Crystal  Symmetry  Case  Functional  Remark  Result
one Na atom on free-standing graphene with a 21.8° tilt boundary of pentagons and heptagons  -  -  rev-vdW-DF2 on r2SCAN+rVV10 geometries  the same calculation in r2SCAN+rVV10 missed its lab check  binding strength at the deepest site, measured from the isolated atom (positive if bound) 1.16 eV; transition-state energy for penetration relative to the free atom 8.48 eV; energy at the most stable site relative to an adatom on the pristine sheet -0.46 eV; transition-state energy for passing through the sheet, relative to an adatom on the pristine sheet 9.19 eV
single Ta atom on unsupported 1H-phase MoS2 monolayer with a pore left by removing one Mo and its full shell of six S  -  -  HSE06+rVV10 on r2SCAN+rVV10 geometries  the same calculation in r2SCAN+rVV10 missed its lab check; the empty opening is metastable  binding strength at the deepest site, measured from the isolated atom (positive if bound) 9.42 eV; transition-state energy for penetration relative to the free atom -8.86 eV; energy at the most stable site relative to an adatom on the pristine sheet -6.50 eV; transition-state energy for passing through the sheet, relative to an adatom on the pristine sheet -5.93 eV
Cu  Fm-3m  Al-Mn pair (Al on Cu's site and Mn on Cu's site), 108-site supercell, 2.65 Å apart, on lattice sites 2.53 Å apart, sharing 4 host neighbours  PBEsol on rescaled r2SCAN geometries  the same calculation in r2SCAN missed its lab check on indium's pairs in Cu and Ag  E_b (positive if bound) -0.047 eV
single Hf adatom on a free-standing pristine 1T-TiS2 monolayer  -  -  RPBE on r2SCAN+rVV10 geometries  the same calculation in r2SCAN+rVV10 missed its lab check; a lower state that displaces an atom of the sheet isn't counted  binding strength at the deepest site, measured from the isolated atom (positive if bound) 6.15 eV